DFT results

formula, case, functional, remark, quadrupole coupling C_Q of ⁷¹Ga [MHz], field-gradient asymmetry η
reduced-density amorphous InGaZnO₄ (ρ = 4.75 g cm⁻³), "Ga atom (bonded to 4 O; 3.87 Å from the defect) at interstitial H (charge -1; as H on metal; nearest metals Ga at 1.7 Å, Zn at 1.7 Å, Zn at 3.4 Å, In at 3.6 Å and Zn at 3.6 Å)", DFT (r2SCAN), such values missed their lab check; a learned potential made the glass; usually not the lowest form at this charge, 28.4, 0.73